Computed values

According to LDA, ordered Ba₀.₂₅Sr₀.₅Ca₀.₂₅S (#65) has an enthalpy of formation of -2.29 eV atom⁻¹.
At the PET-OMAD-S (machine-learned potential) level, TaReSi (#189) shows an enthalpy of formation of -0.51 eV atom⁻¹.
According to HSE06, SrN₃F (#11) (remark: doubtful: it includes the strain energy of another functional's geometry) has an enthalpy of formation of -1.24 eV atom⁻¹.
At the HSE06 level, VW₂S₄ (#12) shows an enthalpy of formation of -0.87 eV atom⁻¹.
At the RPA@r²SCAN level, AuO (P42/mmc) shows an enthalpy of formation of 0.19 eV atom⁻¹.
According to HSE06, Zr2Nb2Pd (I4/mmm) (remark: doubtful: it includes the strain energy of another functional's geometry) has an enthalpy of formation of -0.34 eV atom⁻¹.
At the MACE-MPA-0 (machine-learned potential) level, ordered Mg₀.₅Hg₀.₂₅Zn₀.₂₅Te (#121) shows an enthalpy of formation of -0.61 eV atom⁻¹.
At the HSE06 level, CoIrGe₂Si₂ (#166) shows an enthalpy of formation of -0.23 eV atom⁻¹.
At the r2SCAN level, Na₂WO₂F₄ (#12) shows an enthalpy of formation of -2.64 eV atom⁻¹.
According to PBEsol, rhombohedral BiAlO₃ has an enthalpy of formation of -2.21 eV atom⁻¹.
According to r2SCAN, Sb₂GaP₃ (#146) has an enthalpy of formation of 0.17 eV atom⁻¹.
According to LDA, BaMg₂Zn₂ (#65) (remark: doubtful: it includes the strain energy of another functional's geometry) has an enthalpy of formation of -0.04 eV atom⁻¹.